Simulation summary

LDA on PBEsol geometries gives random substitution of iridium by silicon in Ir (iridium) (space group Fm3̄m) (12.0 per 100 lattice sites) a g(EF), electronic density of states per atom at the Fermi level of 0.83 states/(eV atom).

LDA on PBEsol geometries predicts that random substitution of copper by aluminum in Cu (copper) (space group Fm3̄m) (12.0 per 100 lattice sites) has a g(EF), electronic density of states per atom at the Fermi level of 0.30 states/(eV atom).

PBEsol + non-self-consistent spin-orbit coupling on rescaled r2SCAN geometries gives a free-standing 0.73 nm thick (11-20) film of WC (space group P-6m2) (5 atomic layers) (remark: functionals differ widely on its moments) a g(EF), electronic density of states per atom at the Fermi level of 0.453 states/(eV atom).

r²SCAN gives a free-standing wire, 1.52 nm across and running along [100], of Ta (elemental tantalum) (space group Im3̄m) (33 atoms per repeat) (remark: a slightly lower magnetic state may exist) a g(EF), electronic density of states per atom at the Fermi level of 1.17 states/(eV atom).

r2SCAN on PBEsol geometries predicts that site-exchange disorder in Re₂Al (space group I4/mmm) (long-range order parameter -0.01, where 1 is ordered and 0 random) (remark: a cell changed shape, which a film might not allow) has a g(EF), electronic density of states per atom at the Fermi level of 0.51 states/(eV atom) and an energy per atom relative to the perfect crystal of 0.251 eV per atom.

PBEsol + non-self-consistent spin-orbit coupling on rescaled r2SCAN geometries predicts that a free-standing 1.12 nm thick (111) film of RuAl (space group Pm-3m) (13 atomic layers, both faces Al-terminated) has a g(EF), electronic density of states per atom at the Fermi level of 1.14 states/(eV atom).

PBEsol on rescaled r2SCAN geometries gives a freestanding 0.71 nm thick membrane with (111) surface orientation, made of Ag (metallic silver) (space group Fm3̄m) (3 atomic layers) a g(EF), electronic density of states per atom at the Fermi level of 0.291 states/(eV atom).

GGA-PBEsol gives vacancies created by randomly removing Pt atoms in PtSi (platinum monosilicide) (space group Pnma) (3.0 per 100 lattice sites, or 6% of the Pt sites) (remark: the perfect host distorts too) a g(EF), electronic density of states per atom at the Fermi level of 0.23 states/(eV atom).

PBEsol + non-self-consistent spin-orbit coupling on rescaled r2SCAN geometries predicts that a freestanding 1.14 nm thick membrane with (110) surface orientation, made of WSi₂ (tungsten silicide) (space group I4/mmm) (5 atomic layers) has a g(EF), electronic density of states per atom at the Fermi level of 0.455 states/(eV atom).

RPBE on rescaled PBEsol geometries predicts that a free-standing wire, 1.48 nm across and running along [100], of Pt (platinum) (space group Fm3̄m) (45 atoms per repeat) has a g(EF), electronic density of states per atom at the Fermi level of 2.53 states/(eV atom).

LDA on PBEsol geometries predicts that vacancies created by randomly removing Si atoms in TiSi₂ (titanium disilicide) (space group Cmcm) (3.0 per 100 lattice sites, or 5% of the Si sites) has a g(EF), electronic density of states per atom at the Fermi level of 0.33 states/(eV atom).

LDA on PBEsol geometries predicts that randomly placed Al atoms on Ta sites in Al3Ta (space group I4/mmm) (D022 structure, 6.2 per 100 lattice sites, or 25% of the Ta sites) has a g(EF), electronic density of states per atom at the Fermi level of 0.30 states/(eV atom).

LDA on PBEsol geometries gives random substitution of silicon by phosphorus in NiSi (nickel monosilicide) (space group Pnma) (3.1 per 100 lattice sites, or 6% of the Si sites) a g(EF), electronic density of states per atom at the Fermi level of 0.29 states/(eV atom).

LDA on PBEsol geometries predicts that randomly distributed N interstitials in MoSi₂ (moly disilicide) (space group I4/mmm) (5.8 per 100 lattice sites) has a g(EF), electronic density of states per atom at the Fermi level of 0.11 states/(eV atom).

RPBE on rescaled r2SCAN geometries predicts that a freestanding 1.18 nm thick membrane with (001) surface orientation, made of NbAs (niobium monoarsenide) (space group I4₁md) (8 atomic layers, unlike faces with the top one Nb-terminated, with 8.3 N atoms/nm² adsorbed in an ordered layer on the top face) has a Fermi-level DOS normalized per conductor atom of 0.540 states/(eV atom).

LDA on PBEsol geometries gives random substitution of aluminum by nickel in Ni₂Al₃ (space group P3̄m1) (6.0 per 100 lattice sites, or 10% of the Al sites) a g(EF), electronic density of states per atom at the Fermi level of 0.43 states/(eV atom).

r2SCAN on PBEsol geometries gives random substitution of silicon by molybdenum in Mo₅Si₃ (pentamolybdenum trisilicide) (space group I4/mcm) (6.2 per 100 lattice sites, or 17% of the Si sites) a g(EF), electronic density of states per atom at the Fermi level of 0.61 states/(eV atom).

r2SCAN on PBEsol geometries gives randomly placed interstitial H atoms in NiAl (space group Pm-3m) (11.8 per 100 lattice sites) a g(EF), electronic density of states per atom at the Fermi level of 0.30 states/(eV atom).

r2SCAN on PBEsol geometries gives randomly placed Si vacancies in YSi (space group Cmcm) (6.2 per 100 lattice sites, or 12% of the Si sites) (remark: run without spin, though such a defect may be magnetic) a g(EF), electronic density of states per atom at the Fermi level of 0.60 states/(eV atom).

LDA on PBEsol geometries predicts that random substitution of titanium by aluminum in Al₂Ti (space group Cmmm) (6.2 per 100 lattice sites, or 19% of the Ti sites) has a g(EF), electronic density of states per atom at the Fermi level of 0.51 states/(eV atom).

RPBE on rescaled r2SCAN geometries gives a freestanding 1.76 nm thick membrane with (111) surface orientation, made of Rh (elemental rhodium) (space group Fm3̄m) (8 atomic layers, with 8 N atoms/nm² adsorbed in an ordered layer on the top face) (remark: functionals differ widely on its moments) a Fermi-level DOS normalized per conductor atom of 1.55 states/(eV atom).

RPBE on rescaled r2SCAN geometries gives a free-standing 0.81 nm diameter [110] nanowire of NiSi2 (space group Fm-3m) (15 atoms per repeat, as Ni5Si10) (remark: run without spin, though it may be magnetic) a g(EF), electronic density of states per atom at the Fermi level of 0.688 states/(eV atom).

PBEsol + non-self-consistent spin-orbit coupling on rescaled r2SCAN geometries gives a free-standing 2.41 nm thick (100) film of CoSi (space group P213) (44 atomic layers, both faces Co/Si-terminated and cut 0.87 Å above the next Co/Si layer) (remark: functionals differ widely on its moments) a g(EF), electronic density of states per atom at the Fermi level of 0.378 states/(eV atom).

PBEsol on rescaled r2SCAN geometries gives a freestanding 2.95 nm thick membrane with (110) surface orientation, made of RhAl (rhodium aluminide) (space group Pm3̄m) (14 atomic layers) a g(EF), electronic density of states per atom at the Fermi level of 0.261 states/(eV atom).

PBEsol on rescaled r2SCAN geometries gives a freestanding 0.84 nm thick membrane with (101̄0) surface orientation, made of MoP (molybdenum monophosphide) (space group P6̄m2) (6 atomic layers, unlike faces with the top one P-terminated, with 9.7 N atoms/nm² adsorbed in an ordered layer on the top face) a Fermi-level DOS normalized per conductor atom of 0.384 states/(eV atom).

PBEsol on rescaled r2SCAN geometries gives a freestanding 0.8 nm thick membrane with (100) surface orientation, made of CuAl₂ (copper dialuminide) (space group I4/mcm) (8 atomic layers, both faces Al-terminated and cut 1.09 Å above the next Al layer) a g(EF), electronic density of states per atom at the Fermi level of 0.241 states/(eV atom).

GGA-PBEsol gives random substitution of nickel by aluminum in Al₃Ni (space group Pnma) (6.2 per 100 lattice sites, or 25% of the Ni sites) (remark: many defects may have changed form on relaxing; a cell changed shape, which a film might not allow) a g(EF), electronic density of states per atom at the Fermi level of 0.30 states/(eV atom).

GGA-PBEsol predicts that vacancies created by randomly removing Zr atoms in ZrSi₂ (zirconium disilicide) (space group Cmcm) (2.9 per 100 lattice sites, or 9% of the Zr sites) has a g(EF), electronic density of states per atom at the Fermi level of 0.23 states/(eV atom).

RPBE on rescaled PBEsol geometries predicts that a freestanding 1.21 nm thick membrane with (100) surface orientation, made of Co (cobalt metal) (space group Fm3̄m) (7 atomic layers) has a g(EF), electronic density of states per atom at the Fermi level of 1.09 states/(eV atom).

LDA on PBEsol geometries predicts that vacancies created by randomly removing Si atoms in RuSi (ruthenium monosilicide) (space group Pm3̄m) (6.1 per 100 lattice sites, or 12% of the Si sites) has a g(EF), electronic density of states per atom at the Fermi level of 0.46 states/(eV atom).

r2SCAN on PBEsol geometries gives vacancies created by randomly removing Pd atoms in Pd₂Si (dipalladium silicide) (space group P6̄2m) (5.8 per 100 lattice sites, or 9% of the Pd sites) (remark: a cell changed shape, which a film might not allow) a g(EF), electronic density of states per atom at the Fermi level of 0.20 states/(eV atom).

PBEsol + non-self-consistent spin-orbit coupling on rescaled r2SCAN geometries gives a free-standing 0.73 nm diameter [0001] nanowire of Os (space group P63/mmc) (13 atoms per repeat) (remark: functionals differ widely on its moments) a g(EF), electronic density of states per atom at the Fermi level of 1.72 states/(eV atom).